At the MACE-MPA-0 (machine-learned potential) level, BiPd (P2_1/c, No. 14) shows an energy relative to the Cmc21 structure of -3.55 meV/atom.

According to PBEsol+D3(BJ), tin monoxide (Pmn2_1, No. 31) (remark: doubtful: it includes the strain energy of another functional's geometry) has an energy relative to the Cmc21 structure of 10.91 meV/atom.

According to rigid-ion Morse (force field), Al2O3 (R-3) has an energy relative to the Cmc21 structure of -135.4 meV/atom.

According to BLYP, VTaO4 (I41md) (remark: doubtful: it includes the strain energy of another functional's geometry) has an energy relative to the Cmc21 structure of -166.5 meV/atom.